zinc-blende carborundum, interstitial F atom by HSE06 hybrid DFT (remark: this charge state isn't settled) -> d_min(F–C), q = +1 1.51 Å, d_min(F–Si), q = -1 1.88 Å